Q: What does rVV10 give for a sheet of Bi2In2Sb2Te9 (space group Cm) (1 layer)?
A: The computed smallest valence-to-conduction band gap at the same k-point is 0.398 eV.

Task: estimate the r2SCAN meta-GGA result for Mg₅Pd (space group P4/mmm, no. 123).
Answer: heat of formation -0.2 eV atom⁻¹

Q: What does r2SCAN meta-GGA give for Bi substituting for Ti in NiCr2TiO6 (space group R3) (1 in 4)?
A: The substitution energy is 7.7 eV.

Task: estimate the r2SCAN meta-GGA result for an antimony-on-gallium substitution in chromium gallium carbide MAX phase (1 out of 8).
Answer: average DOS within approximately ±0.4 eV of the Fermi level 0.673 states/eV per atom, electron spin polarization in an energy window around EF 51.06 %, net spin magnetic moment per cell 33.65 μ_B and maximum spin magnetic moment on a single atom 2.420 μ_B